Calculated properties

Calculations on Bi2LaF11 (Ibam) with DFT (r2SCAN) yield a La 5d PDOS per atom integrated over occupied states of 0.8, a La 5d-band center vs. EF (occupied states) of -3.85 eV, a La 4f PDOS per atom integrated over occupied states of 0.2, a La 4f-band center vs. EF (occupied states) of -3.15 eV, a Bi 6s PDOS per atom integrated over occupied states of 1.4 and a Bi 6s-band center vs. EF (occupied states) of -8.11 eV. With DFT (r2SCAN), we obtain for Bi2Pt6As (C2/m) an As 4s PDOS per atom integrated over occupied states of 1.6, an As 4s-band center vs. EF (occupied states) of -12.39 eV, an As 4p PDOS per atom integrated over occupied states of 3.4 and an As 4p-band center vs. EF (occupied states) of -5.42 eV. With DFT (r2SCAN), we obtain for Ru5Ti2GeB2 (P4/mbm) a Ti 3d PDOS per atom integrated over occupied states of 2.7, a Ti 3d-band center vs. EF (occupied states) of -2.12 eV, a Ru 4d PDOS per atom integrated over occupied states of 7.3, a Ru 4d-band center vs. EF (occupied states) of -2.80 eV, a Ge 4s PDOS per atom integrated over occupied states of 1.2 and a Ge 4s-band center vs. EF (occupied states) of -9.88 eV. With DFT (r2SCAN), we obtain for BiSc8Sb5 (I-4) a Sb 5s PDOS per atom integrated over occupied states of 1.6, a Sb 5s-band center vs. EF (occupied states) of -10.06 eV, a Sb 5p PDOS per atom integrated over occupied states of 4.0 and a Sb 5p-band center vs. EF (occupied states) of -3.29 eV. With r²SCAN+rVV10, we obtain for ZnCeFrSe3 (Cmcm) a Ce 5d PDOS per atom integrated over occupied states of 1.8, a Ce 4f PDOS per atom integrated over occupied states of 1.3, a centre of gravity of the occupied Ce 4f states with respect to the top of the valence band of -0.28 eV, a Zn 3d PDOS per atom integrated over occupied states of 10, a centre of gravity of the occupied Zn 3d states with respect to the top of the valence band of -7.67 eV and a Se 4p PDOS per atom integrated over occupied states of 4.9. Calculations on Hg3Na6F14 (P3) with DFT (r2SCAN) yield a Hg 5d PDOS per atom integrated over occupied states of 9.7, a centre of gravity of the occupied Hg 5d states with respect to the top of the valence band of -4.21 eV, a F 2p PDOS per atom integrated over occupied states of 5.7 and a centre of gravity of the occupied F 2p states with respect to the top of the valence band of -1.70 eV. Calculations on Ga2Pt4U3 (C2/m) with DFT (r2SCAN) yield a Ga 4s PDOS per atom integrated over occupied states of 1.1, a Ga 4s-band center vs. EF (occupied states) of -6.84 eV, a Ga 4p PDOS per atom integrated over occupied states of 2.0 and a Ga 4p-band center vs. EF (occupied states) of -3.12 eV. Calculations on Au2Y7Se2 (Imm2) with DFT (r2SCAN) yield an Y 4d PDOS per atom integrated over occupied states of 2.1, an Y 4d-band center vs. EF (occupied states) of -1.99 eV, an Au 5d PDOS per atom integrated over occupied states of 9.5, an Au 5d-band center vs. EF (occupied states) of -5.27 eV, a Se 4p PDOS per atom integrated over occupied states of 4.7 and a Se 4p-band center vs. EF (occupied states) of -4.80 eV. With DFT (r2SCAN), we obtain for ZnSr3O4 (Cmmm) a Zn 3d PDOS per atom integrated over occupied states of 10, a centre of gravity of the occupied Zn 3d states with respect to the top of the valence band of -5.14 eV, an O 2p PDOS per atom integrated over occupied states of 5.3 and a centre of gravity of the occupied O 2p states with respect to the top of the valence band of -1.12 eV. Calculations on OsHo4Br4 (C2/c) with r²SCAN+rVV10 yield a Ho 5d PDOS per atom integrated over occupied states of 1.9, a centre of gravity of the occupied Ho 5d states with respect to the top of the valence band of -2.71 eV, an Os 5d PDOS per atom integrated over occupied states of 6.9, a centre of gravity of the occupied Os 5d states with respect to the top of the valence band of -2.44 eV, a Br 4p PDOS per atom integrated over occupied states of 5.3 and a centre of gravity of the occupied Br 4p states with respect to the top of the valence band of -5.67 eV. Calculations on Ga2Sc4O (I4/mmm) with DFT (r2SCAN) yield an O 2p PDOS per atom integrated over occupied states of 4.9 and an O 2p-band center vs. EF (occupied states) of -6.97 eV. Calculations on Pd5Zn2In (Pbam) with DFT (r2SCAN) yield an In 5p PDOS per atom integrated over occupied states of 2.3 and an In 5p-band center vs. EF (occupied states) of -3.54 eV. With DFT (r2SCAN), we obtain for Ag4Mg6Y (P-6m2) an Y 4d PDOS per atom integrated over occupied states of 2.4, an Y 4d-band center vs. EF (occupied states) of -1.28 eV, an Ag 4d PDOS per atom integrated over occupied states of 9.9 and an Ag 4d-band center vs. EF (occupied states) of -5.37 eV. Calculations on NpPbK2Cl8 (P2/m) with r²SCAN+U yield a K 3p PDOS per atom integrated over occupied states of 6.0, a centre of gravity of the occupied K 3p states with respect to the top of the valence band of -11.85 eV, a Pb 6s PDOS per atom integrated over occupied states of 2.0, a centre of gravity of the occupied Pb 6s states with respect to the top of the valence band of -6.15 eV, a Pb 6p PDOS per atom integrated over occupied states of 1.1 and a Np 6d PDOS per atom integrated over occupied states of 2.1. With DFT (r2SCAN), we obtain for pseudo-hollandite Cr5TlS8 a Tl 6s PDOS per atom integrated over occupied states of 1.9, a centre of gravity of the occupied Tl 6s states with respect to the top of the valence band of -4.79 eV, a Tl 6p PDOS per atom integrated over occupied states of 0.9, a Cr 3d PDOS per atom integrated over occupied states of 4.7, a centre of gravity of the occupied Cr 3d states with respect to the top of the valence band of -2.38 eV and a S 3p PDOS per atom integrated over occupied states of 4.7. Calculations on FrCoTiOF5 (Imma) with r²SCAN+U yield a F 2p PDOS per atom integrated over occupied states of 5.7 and a centre of gravity of the occupied F 2p states with respect to the top of the valence band of -4.12 eV.